Computed values

Compound, System, Method, Remark, Result
Si–Cl bond cleavage by HF2⁻ in aqueous solution in the Si(OSiH3)(OH)2-Cl cluster model of SiO2 with residual Cl, "3 additional explicit H₂O, etchant at 1 mol L⁻¹, associative reaction path", DLPNO-CCSD(T)/CBS//B3LYP-D4 plus ωB97M-V/SMD solvation, this method missed its lab check, "Gibbs energy change ΔG for forming the prereaction complex from the separated reactants at 25 °C 6.6 kJ/mol; relative Gibbs energy of TS1 (Si-F formation, 25 °C, separated reactants taken as zero) 31.5 kJ/mol; free energy ΔG of the reaction intermediate referenced to infinitely separated reactants (adduct, 25 °C) 1.8 kJ/mol; ΔG of TS2 vs. separated reactants (Si–Cl cleavage, 25 °C) 7.0 kJ/mol; product-complex free energy at 25 °C, referenced to the free reactants -49.4 kJ/mol"
"3C-SiC:In (F-43m, [In] = 3.0×10²¹ cm⁻³, 6.25% of Si sites)", "periodically doped with neutral impurities, r2SCAN cell parameters from before doping", DFT-r2SCAN, the same calculation in HSE06 missed its lab check, "SOC-induced change in optical effective mass (undoped host, rigid bands, same hole concentration) 0.0 %"
As substituting for Si at the Σ7 (321)[-111] symmetric tilt grain boundary in diamond-cubic Si, "most stable site, charge 0, one solute atom per 1.66 nm²", DFT-r2SCAN, "a carrier is delocalized, so it depends on the cell's size", nearest Si neighbor distance of the As solute 2.36 Å; Q_Bader(As solute) -0.97 e; m_Hirshfeld of the As solute 0.09 Bohr magnetons; atomic volume of the As solute (Voronoi) 23.9 Å^3
P at the Σ9 (221)[1-10] symmetric tilt boundary in face-centred cubic Ir, "interstitial solute, N/A = 2.25 nm⁻²", DFT-r2SCAN, -, smallest distance between an phosphorus atom and any iridium atom 2.22 Å; Bader-analysis charge state of the phosphorus solute (negative = electrons gained) 0.30 e; extra boundary-normal displacement of the grains compared with the clean boundary (positive = expansion) 0.21 Å
BHBr2 adsorbed on the Mo(111) surface, -, r²SCAN+rVV10//rev-vdW-DF2, the same calculation in rev-vdW-DF2 missed its lab check, "binding energy to the surface (negative if bound) -3.21 eV; formation energy E_f with respect to gaseous HBr, BH3 and H2 -4.77 eV"
ring fragment cyclo[CH2CH2CH2CH2CHCH] adsorbed on the Al-terminated Al3Ti(110) facet, -, optB88-vdW//rev-vdW-DF2, the same calculation in rev-vdW-DF2 missed its lab check on binding energies, "G_ads (harmonic), 10 Pa, 200 °C 0.55 eV; G_ads (harmonic), 10 Pa, 300 °C 0.78 eV; G_ads (harmonic), 10 Pa, 400 °C 1.02 eV"
the reaction Ta(CH3O)5(g) + 2 SiH2I2(g) → TaSi2(s) + 5 CO(g) + 15/2 H2(g) + 4 HI(g), -, RPBE//rev-vdW-DF2, "this method missed its lab check, putting depositions too far uphill", "electronic energy of reaction 11.44 eV; ΔG_rxn (200 °C, each gas at 1 bar) 1.20 eV; ΔG_rxn (300 °C, each gas at 1 bar) -0.51 eV; ΔG_rxn (400 °C, each gas at 1 bar) -2.23 eV"
low-density amorphous InGaZnO4 (4.75 g/cm³), "In atom (bonded to 5 O; 3.90 Å from the defect) at an O vacancy holding one H (charge -1; as H on metal; the missing O was bonded to 2 In and 1 Ga; nearest metals Ga at 1.9 Å, In at 2.0 Å, In at 2.2 Å, Zn at 3.3 Å and Zn at 3.4 Å)", DFT-r2SCAN, "not checked against measurements; a learned potential made the glass; the structure isn't a minimum in HSE06; metals trap two of the electrons, and in HSE06 such forms are almost never as stable as charge +1; without the cell's charged background, about 0.2 eV higher per unit of positive charge; with the core hole its sign may differ", In 1s XPS binding energy shift (initial-state approximation) referenced to the mean of all In sites in the defect-free film 0.17 eV; change in the atom's initial-state In 1s binding energy on introducing the defect 0.19 eV
BN* → B* + N* on Si-terminated tetragonal WSi2(112), -, r²SCAN+rVV10//rev-vdW-DF2, not checked against measurements; the surface itself rearranges; an adsorbed atom has sunk below the surface, reaction energy with each species adsorbed separately 0.12 eV
cobalt impurity at the Σ5 (210)[001] symmetric tilt boundary in fcc rhodium, "substitutional at Rh site, 6.19 solute atoms/nm²", r²SCAN + Landauer transport, this method missed its lab check on pure metals' clean boundaries; what a magnetic solute adds depends strongly on the functional; may not be converged, "additional specific resistance due to the solute 0.266 fΩ m²; area-normalized resistance 0.575 fΩ m²; average electron reflection coefficient 57.5 %; area-normalised Landauer conductance, G/A 1.001 ×10¹⁵ S/m²"
interstitial carbon impurity just beneath the (0001) face of ruthenium, "1.7 C atoms/nm², lowest-energy site within 2.15 Å below the surface", r²SCAN+rVV10 on rescaled rev-vdW-DF2 geometries, the same calculation in rev-vdW-DF2 missed its lab check on pure metals, "absorption energy (μ_C = E(CH4) − 2 E(H2), gas-phase references, exothermic negative) 2.56 eV; energy with respect to surface-adsorbed C 1.33 eV"
Pb on S's site in free-standing monolayer 2H-WS2, -, DFT-HSE06, "such sites, shapes and spins missed their lab check", "N_↑ − N_↓ (q = -2) 0.0 Bohr magnetons; d(Pb–W) to the nearest neighbour at q = -2 2.93 Å; net atomic charge of Pb from Bader analysis, charge state -2 0.25 e"